Calculations on Ga4AlBP6 (Cm) with DFT (PBEsol) yield a P-site bond distance averaged over the first neighbor shell of 2.283 Å. Calculations on Al3B5P8 (Pm) with PBE+D3(BJ) yield a P-site bond distance averaged over the first neighbor shell of 1.950 Å. Calculations on Sb2P2Se3Te3 (Pm) with PBE+D3(BJ) yield a P-site bond distance averaged over the first neighbor shell of 2.538 Å. With DFT-LDA, we obtain for YGa2AlP4 (Pm) a P-site bond distance averaged over the first neighbor shell of 2.421 Å. With r2SCAN meta-GGA, we obtain for Sr3Si2P4 (C2/c) a P-site bond distance averaged over the first neighbor shell of 2.277 Å. Calculations on Ga2AlBP4 (Pm) with DFT (PBEsol) yield a P-site bond distance averaged over the first neighbor shell of 2.231 Å. With r2SCAN meta-GGA, we obtain for In4GaBP6 (Cm) (cell parameters taken from In4GaBAs6) (remark: doubtful: the result may have an error that comes from the set-up or the analysis) a P-site bond distance averaged over the first neighbor shell of 2.503 Å. Calculations on AlBP2 (P3m1) with r2SCAN meta-GGA (remark: doubtful: the result may have an error that comes from the set-up or the analysis) yield a P-site bond distance averaged over the first neighbor shell of 2.162 Å. Calculations on Al2PBr (Cm) with PBE+D3(BJ) yield a P-site bond distance averaged over the first neighbor shell of 2.333 Å. With DFT (PBE), we obtain for Al3BP4 (Cm) a P-site bond distance averaged over the first neighbor shell of 2.249 Å.